Simulation summary

With r²SCAN+rVV10, we obtain for Ni3S8(02-21) surface [R-3] a specific surface energy of 0.7 J/m2.
Calculations on BaNd2S4(100) surface [Pnma] with r²SCAN+rVV10 (remark: perhaps lowered by a distortion) yield a specific surface energy of 0.7 J/m2.
With DFT (r2SCAN), we obtain for KAg23S8F8(001) surface [P1] a specific surface energy of 0.3 J/m2.
Calculations on the (110) surface of Bi5Se8 [F-43m] with r²SCAN+rVV10 yield a specific surface energy of 0.3 J/m2.
With r²SCAN+rVV10, we obtain for the (010) surface of LiLa(CO3)2 [C2/c] a specific surface energy of 0.5 J/m2.
Calculations on the (22-1) surface of Ni5Ge3 [C2/c] (no spin) with DFT (r2SCAN) yield a specific surface energy of 1.6 J/m2.
Calculations on the (10-16) surface of ScNi2Ga [P63/mmc] (no spin) with DFT (r2SCAN) yield a specific surface energy of 1.7 J/m2.
With DFT (r2SCAN), we obtain for CdAsP(010) surface [Pna2_1] (remark: may be polar) a specific surface energy of 0.6 J/m2.
Calculations on the (21-31) surface of LiAu3Ga3 [R-3] with DFT (r2SCAN) yield a specific surface energy of 0.8 J/m2.
With r²SCAN+rVV10, we obtain for YWB4(010) surface [Pbam] a specific surface energy of 3.0 J/m2.
With DFT (r2SCAN), we obtain for Hf2Fe7(001) surface [C2/m] a specific surface energy of 2.2 J/m2.
With DFT (r2SCAN), we obtain for ordered BaGe2.5Si1.5O9(10-11) surface [P-6] (remark: perhaps lowered by a distortion) a specific surface energy of 1.3 J/m2.
With DFT (r2SCAN), we obtain for double perovskite Sr2CuTeO6(301) surface a specific surface energy of 1.2 J/m2.
With DFT (r2SCAN), we obtain for MgSe2O5(111) surface [Pbcn] a specific surface energy of 0.4 J/m2.
Calculations on LaPdIn2(130) surface [Cmcm] with DFT (r2SCAN) yield a specific surface energy of 0.9 J/m2.
Calculations on Ni3Cu4Zn(201) surface [P4/mmm] (non-spin-polarized) with DFT (r2SCAN) yield a specific surface energy of 1.8 J/m2.